Simulation summary

HfGeO4 [I-4m2] by DFT-PBE → static relative permittivity 13.4
β-Si3N4, (10-10) biaxial strain, ε = -1.6% by DFT-PBEsol → static relative permittivity 8.2; vs experimental value: unstrained Si3N4 (P63/m): static permittivity = 7.9 (ceramic, hot-pressed, at 10 GHz)
rutile TiO2 [P42/mnm], -0.5% biaxial strain in the (001) plane by DFT-r2SCAN (remark: doubtful: two programs disagree under PBEsol) → static relative permittivity 360.3; vs experimental value: unstrained TiO2 (rutile, P42/mnm): static permittivity = 100 (static)
GeSiO4 [P-421m] by DFT-PBE → static relative permittivity 13.8
Ge3N4 [P31c], (0001) biaxial strain, ε = -0.8% by DFT-PBEsol → static relative permittivity 10.0; vs experimental value: Ge3N4 (phase not stated): static permittivity = 6.5 (film)
MgZnO2 (magnesium zinc oxide) [Pmma], (100) biaxial strain, ε = -1% by PBE+D3(BJ) → static relative permittivity 14.4
ScIn2GaN4 (scandium indium gallium nitride) [P3m1], at 10 GPa by DFT-PBE (remark: doubtful) → static relative permittivity 12.2
TiSi2C3 [P63mc] by DFT-PBE (remark: doubtful) → static relative permittivity 16.6
In2AlP2As [P3m1], at 1 GPa by DFT-PBE (remark: doubtful) → static relative permittivity 13.6
K2PtH6 (potassium platinum hydride) [Fm-3m] by DFT-PBE → static relative permittivity 5.9
Ga2AlPAs2 [Imm2], (001) biaxial strain, ε = -0.5% by DFT-PBE (remark: doubtful) → static relative permittivity 13.6
Li2CdSiS4 [I-4] by DFT-PBE → static relative permittivity 7.9
SnGeC14 [P-4m2], (001) biaxial strain, ε = -1% by DFT-PBE → static relative permittivity 7.9
InAlB2N4 [R3m] by DFT-PBEsol (remark: doubtful) → static relative permittivity 15.4
Zr3Ge3N8 [R-3m] by DFT-PBEsol → static relative permittivity 32.6
MgCdTe2 (magnesium cadmium telluride) [I-42d], +2% uniaxial strain parallel to [001] by DFT-PBEsol → static relative permittivity 9.6